Computed values

compound  symmetry  system  functional  remark  result  experiment
ordered NbS0.5Se1.5  P3m1  -  r2SCAN+rVV10  -  electronic DOS in a window of about ±0.2 eV centered on the Fermi energy 0.873 states/eV per atom  -
CaF2-type nickel disilicide  -  -4.5% uniaxial strain parallel to [001]  PET-OMAD-S (machine-learned potential)  -  energy relative to the unstrained structure 10.81 meV/atom; uniaxial tensile stress (negative in compression) -5.871 GPa  -
lithium rhenium molybdenum oxide Li2ReMoO6  R-3  -  rSCAN  doubtful: it includes the strain energy of another functional's geometry  enthalpy of formation -2.0 eV/atom  -
TiSiO4 (titanium orthosilicate)  F-43m  at 3 GPa  rigid-ion Morse (force field)  -  average volume per atom 20 Å³/atom  -
LiOsO3 (lithium osmate)  R-3c  +3% biaxial strain in (0001), no Poisson relaxation  DFT-PBEsol  -  electronic DOS in a window of about ±0.2 eV centered on the Fermi energy 0.579 states/eV per atom; energy relative to the unstrained structure 22.71 meV/atom; average in-plane stress (tensile positive) 11.62 GPa  -
IrCo4Ni2  Cm  -  DFT (LDA)  -  electronic DOS in a window of about ±0.2 eV centered on the Fermi energy 1.372 states/eV per atom; spin polarization around the Fermi energy -26.05 %; maximum atom-resolved spin moment 1.552 μ_B  -
wolframite nickel tungstate  -  ferromagnetic order  PBEsol+U  -  net magnetization 0.3 μB per atom  -
wurtzite silicon carbide  -  (0001) biaxial strain, ε = +2%  hybrid DFT (HSE06)  -  calculated direct gap Eg,dir 4.822 eV  unstrained SiC (3C, F-43m): smallest direct gap 6.0 eV (298 K)